Crystal & Space group & Method & Result \\
\hline
Mn₄BiCa₃O₁₂ & Pm & r²SCAN+U & minimum manganese–oxygen bond distance d_min 1.90 angstrom; minimum calcium–oxygen bond distance d_min 2.32 angstrom; minimum bismuth–oxygen bond distance d_min 2.35 angstrom \\
YNaRb₂Br₆ & P2₁/c & r²SCAN+rVV10 & ΔE_f -2.06 eV per atom \\
ZnCuZr₆ & Pm-3 & r2SCAN & avg. Bader vol. (Zr) 19.4 Å3; avg. Bader vol. (Cu) 23.0 Å3; avg. Bader vol. (Zn) 23.2 Å3 \\
MgZrPd2Ag2In2 & P-4m2 & r2SCAN & imaginary dielectric function ε_2 (interband only) at 3 eV 17; imaginary dielectric function ε_2 (interband only) at 5 eV 6.8 \\
InAgAu₂ & Pmmn & r2SCAN & Au 5d orbital occupancy per atom 9.7; gold 5d band centre (filled states only, Fermi level at zero) -4.72 eV; Ag 4d orbital occupancy per atom 9.8; silver 4d band centre (filled states only, Fermi level at zero) -4.89 eV; In 5s orbital occupancy per atom 1.4; indium 5s band centre (filled states only, Fermi level at zero) -6.14 eV \\
Mn₃Sr₂O₈ & C2/m & r²SCAN+U & elastic stiffness C46 1.6 GPa \\
TiBiTeO₆ & P-31c & r2SCAN & Bi 6s orbital occupancy per atom 1.8; barycentre of the filled part of the Bi 6s band referenced to the valence band edge E_v -10.11 eV; Bi 6p orbital occupancy per atom 1.2; barycentre of the filled part of the Bi 6p band referenced to the valence band edge E_v -5.96 eV; Ti 3d orbital occupancy per atom 2.0; barycentre of the filled part of the Ti 3d band referenced to the valence band edge E_v -4.88 eV \\
Bi₂Au₃Pd₂ & P-1 & r2SCAN & elastic stiffness C24 5.1 GPa; elastic stiffness C25 1.6 GPa; elastic stiffness C26 -5.0 GPa; elastic stiffness C34 10.2 GPa; elastic stiffness C35 1.7 GPa; elastic stiffness C36 -7.5 GPa \\
Y5SiSe5 & C2/m & r²SCAN+rVV10 & shear modulus 44.1 GPa; modulus of elasticity in tension 109 GPa; negative ratio of transverse to axial strain 0.23; mass per unit volume 5.04 g/cm³; inverse volume compressibility 66.7 GPa; universal anisotropy index A^U 0.79 \\
Co₂BaGeP & I4mm & r2SCAN & shear modulus 54.3 GPa; modulus of elasticity in tension 135 GPa; negative ratio of transverse to axial strain 0.24; mass per unit volume 6.41 g/cm³; inverse volume compressibility 85.1 GPa; universal anisotropy index A^U 0.38 \\
AgTiB & R-3m & r2SCAN & principal component of the electric field gradient at the boron site 0.04 ×10²¹ V/m²; B quadrupolar asymmetry parameter η_Q 0.00; magnitude of the B quadrupole coupling constant 0.040 MHz; highest pure quadrupole resonance frequency of boron 0.020 MHz \\
URb₃I₂Cl₆ & C2/m & r²SCAN+U & U local moment 1.17 μ_B \\
Zn₃Li₄NaF₁₂ & Im-3 & r2SCAN & magnetization M 0.05 μ_B/atom \\
Ca2SnI6 & P-31m & HSE06 & computed bandgap 3.46 eV \\
Bi₄Au₂Sr & Cmmm & r²SCAN+rVV10 & wavelength of the dip in R(λ) 420 nm; minimum reflectance of the dip 50 % \\
SnIr₃Mg₂ & P-3m1 & r2SCAN & computed E_g (with SOC) 0.00 eV \\